DFT results

Within PBEsol on HSE06 geometries, substitutional Co on the La site in hexagonal lanthanum sesquioxide in P-3m1 (charge +1, spin 5/2, about C3v symmetry, nucleus: O with 1 Co at 1.84 Å and 3 La at 2.40 Å, 1.84 Å from the atom with the most spin) is found to have an isotropic hyperfine parameter a for ¹⁷O of -11.0 MHz, a uniaxial hyperfine constant b of the oxygen-17 nucleus (A∥ = a + 2b) of -3.76 MHz, a nuclear quadrupole coupling constant of ¹⁷O of -2.87 MHz and a Voronoi spin population of the atom of 0.353 electrons.
Within r2SCAN, an O atom (bonded to 1 In and 3 Zn; 2.40 Å from the defect) at an O vacancy with one H 2.4 Å away (charge -1; as H on metal; the missing O was bonded to 1 In and 2 Zn; the metals nearest to the vacant site are Zn at 1.5 Å, Zn at 1.6 Å, In at 2.4 Å, Zn at 2.8 Å and Zn at 2.9 Å) in amorphous In-Ga-Zn oxide (In:Ga:Zn = 5:1:6) (remark: such values missed their lab check; a learned potential made the glass; it may ionize in a larger cell; metals trap two of the electrons, and in HSE06 such forms are almost never as stable as charge +1) is found to have a ¹⁷O QCC (C_Q) of -1.92 MHz and an electric field gradient asymmetry parameter of 0.66.